DFT results

Task: estimate the ωB97X-D3(BJ) result for gaseous MnCp(CO)(SMe2)⁺ (sextet, cation of: carbonyl(cyclopentadienyl)(dimethyl sulfide)manganese) (remark: a ground state's spin is unsure).
Answer: net Hirshfeld charge on the Mn atom 0.38 e, Hirshfeld charge on the Cp ligand 0.02 e, net Hirshfeld charge on coordinated CO 0.21 e, Hirshfeld charge on the SMe₂ ligand 0.40 e, net Hirshfeld spin population at the Mn site 4.53 and Hirshfeld spin on Cp 0.29